{"compound": "A-type La2O3", "system": "Zr-on-La substitution (Zr_La), charge 0, spin 1/2, about Cs symmetry, nucleus: La with 7 O at 2.34 to 2.77 Å, 6.4 Å from the atom with the most spin, mean of 2 alike", "method": "DFT-HSE06", "remark": "hardly checked against measurements for such a metal; this charge is never the stable one; the isotropic part lacks core polarization", "¹³⁹La isotropic hyperfine coupling constant [MHz]": 12.1, "anisotropic ¹³⁹La hyperfine coupling constant b (A∥ = a + 2b) [MHz]": -0.23}
{"compound": "HfZrO4", "space_group": "Pc", "system": "La on Zr's site next to Ta on Hf's site, polar orthorhombic phase, Hf and Zr in alternate (001) planes, charge +1, spin 1/2, about C1 symmetry, nucleus: La with 8 O at 2.29 to 2.88 Å, part of the defect, 2.32 Å from the atom with the most spin", "method": "r2SCAN on HSE06 geometries", "remark": "a lower, rearranged state exists; the isotropic part lacks core polarization", "¹³⁹La isotropic hyperfine coupling constant [MHz]": 133, "anisotropic ¹³⁹La hyperfine coupling constant b (A∥ = a + 2b) [MHz]": 49.3}
{"compound": "monoclinic ZrO2", "space_group": "No. 14", "system": "La-on-Zr substitution paired with a Sc-on-Zr substitution (La_Zr–Sc_Zr), charge -1, spin 1/2, about C1 symmetry, nucleus: La with 7 O at 2.25 to 2.48 Å, part of the defect, 2.37 Å from the atom with the most spin", "method": "DFT-HSE06", "remark": "this charge is never the stable one; the isotropic part lacks core polarization", "¹³⁹La isotropic hyperfine coupling constant [MHz]": 131, "anisotropic ¹³⁹La hyperfine coupling constant b (A∥ = a + 2b) [MHz]": 34.6}
{"compound": "HfSiO4", "space_group": "No. 141", "system": "La-on-Hf substitution paired with a La-on-Hf substitution (La_Hf–La_Hf), charge 0, spin 1, about C1 symmetry, nucleus: La with 8 O at 2.27 to 2.52 Å, part of the defect, 6.05 Å from the atom with the most spin", "method": "PBEsol on HSE06 geometries", "remark": "the defect's images may have set the spin's place; the isotropic part lacks core polarization", "¹³⁹La isotropic hyperfine coupling constant [MHz]": -13.2, "anisotropic ¹³⁹La hyperfine coupling constant b (A∥ = a + 2b) [MHz]": 24.7}